Computed values

r²SCAN+rVV10 predicts that the surface obtained from bare a-InGaZnO$_4$ by exchanging 7.7 O per nm² for 2 Cl apiece (in-plane supercell area: 1.16 nm2) (remark: a rebuilt layer, which a real surface needn't reach; one patch of a glass that a learned potential made) has an average Bader charge on added Cl atoms coordinated to 1 Ga of -0.56 e and an average Cl-Ga distance for added Cl with 1 bonded Ga neighbors of 2.116 angstrom.

r²SCAN+rVV10 gives amorphous HfO2 with 6.7 OH per nm², after replacing 3.3 OH per nm² by Cl (1.20 nm² cell) (remark: a rebuilt layer, which a real surface needn't reach; one patch of a glass that a learned potential made) an average Bader charge on added Cl atoms coordinated to 1 Hf of -0.72 e and an average Cl-Hf distance for added Cl with 1 bonded Hf neighbors of 2.512 angstrom.

r²SCAN+rVV10 predicts that the reconstructed hydroxylated (0001) surface of hexagonal La$_2$O$_3$ with 7.5 of its OH groups per nm² replaced by bromine (in-plane supercell area: 1.20 nm2) (remark: a rebuilt layer, which a real surface needn't reach) has an average Bader charge on added Br atoms coordinated to 3 La of -0.78 e and an average Br-La distance for added Br with 3 bonded La neighbors of 3.267 angstrom.

r²SCAN+rVV10 gives a hydroxylated bixbyite In$_2$O$_3$(111) slab with 3.4 OH_br per nm² plus 3.4 adsorbed HF per nm² (in-plane supercell area: 1.78 nm2) (remark: a rebuilt layer, which a real surface needn't reach) an average Bader charge on added H atoms coordinated to 1 O of 0.64 e and an average H-O distance for added H with 1 bonded O neighbors of 0.983 angstrom.

r²SCAN+rVV10 predicts that Al(100) + 6.3 O/nm² (adsorbed on the bare surface) (in-plane supercell area: 1.27 nm2) (remark: a rebuilt layer, which a real surface needn't reach) has an average Bader charge on added O atoms coordinated to 3 Al of -1.80 e and an average O-Al distance for added O with 3 bonded Al neighbors of 1.867 angstrom.

r²SCAN+rVV10 predicts that bromine-exchanged hydroxylated α-Al$_2$O$_3$(0001) (15.3 bridging OH nm⁻², 10.2 nm⁻² of them replaced by Br) (in-plane supercell area: 1.37 nm2) (remark: a rebuilt layer, which a real surface needn't reach) has an average Bader charge on added Br atoms coordinated to 1 Al of -0.78 e and an average Br-Al distance for added Br with 1 bonded Al neighbors of 2.289 angstrom.

r²SCAN+rVV10 gives Si(110), with one H on each top Si atom, after adsorbing 3.2 HCl per nm² (1.25 nm² cell) (remark: a rebuilt layer, which a real surface needn't reach) an average Bader charge on added Cl atoms coordinated to 1 Si of -0.77 e and an average Cl-Si distance for added Cl with 1 bonded Si neighbors of 2.057 angstrom.

r²SCAN+rVV10 predicts that Ru(0001) + 5.3 N/nm² (adsorbed on the bare surface) (in-plane supercell area: 0.76 nm2) has a mean Bader charge (added N bonded to 3 Ru, in an hcp hollow) of -0.88 e and a mean N-Ru bond length (added N bonded to 3 Ru, in an hcp hollow) of 1.904 Å.

r²SCAN+rVV10 gives Cu(111) + 9.1 Br/nm² (adsorbed on the bare surface) (in-plane supercell area: 0.66 nm2) (remark: a rebuilt layer, which a real surface needn't reach) an average Bader charge on added Br atoms coordinated to 4 Cu of -0.38 e and an average Br-Cu distance for added Br with 4 bonded Cu neighbors of 2.528 angstrom.

r²SCAN+rVV10 predicts that the initially bare rutile TiO$_2$(110) surface at HBr coverage of 7.8 nm⁻² (in-plane supercell area: 1.15 nm2) (remark: sensitive to the slab's thickness) has an average Bader charge on added Br atoms coordinated to 1 Ti of -0.48 e and an average Br-Ti distance for added Br with 1 bonded Ti neighbors of 2.407 angstrom.

r²SCAN+rVV10 predicts that α-cristobalite SiO$_2$(101) with 4.9 Q3 silanols per nm² before adsorption, after taking up 0.6 HF per nm² (in-plane supercell area: 1.63 nm2) has an average Bader charge on added H atoms coordinated to 1 O of 0.61 e and an average H-O distance for added H with 1 bonded O neighbors of 0.969 angstrom.

r²SCAN+rVV10 gives initially bare MgO(100), after adsorbing 0.7 HCl per nm² (1.41 nm² cell) an average Bader charge on added H atoms coordinated to 1 O of 0.58 e and an average H-O distance for added H with 1 bonded O neighbors of 1.009 angstrom.

r²SCAN+rVV10 predicts that the initially bare InP(110) surface at HCl coverage of 6.1 nm⁻² (in-plane supercell area: 1.47 nm2) (remark: a rebuilt layer, which a real surface needn't reach) has an average Bader charge on added Cl atoms coordinated to 1 In of -0.63 e and an average Cl-In distance for added Cl with 1 bonded In neighbors of 2.382 angstrom.

r²SCAN+rVV10 predicts that the (010) surface of α-MoO$_3$ with 3.1 HF per nm² adsorbed on the clean surface (in-plane supercell area: 1.29 nm2) (remark: the slab may be too thin) has an average Bader charge on added H atoms coordinated to 1 F of 0.76 e and an average H-F distance for added H with 1 bonded F neighbors of 0.958 angstrom.

r²SCAN+rVV10 gives GaN(0001) with 5.7 × 10¹⁴ HCl/cm² adsorbed on an initial termination of 75% Ga–OH and 25% Ga–H$_2$O (in-plane supercell area: 1.05 nm2) (remark: a rebuilt layer, which a real surface needn't reach; the polar slab has an unscreened field; the starting surface has a lower form) an average Bader charge on added H atoms coordinated to 1 N of 0.43 e and an average H-N distance for added H with 1 bonded N neighbors of 1.027 angstrom.

r²SCAN+rVV10 predicts that a rearranged form of bare C54-TiSi2(001), after adsorbing 15.3 Cl per nm² (1.57 nm² cell) (remark: a rebuilt layer, which a real surface needn't reach) has an average Bader charge on added Cl atoms coordinated to 1 Si of -0.75 e and an average Cl-Si distance for added Cl with 1 bonded Si neighbors of 2.035 angstrom.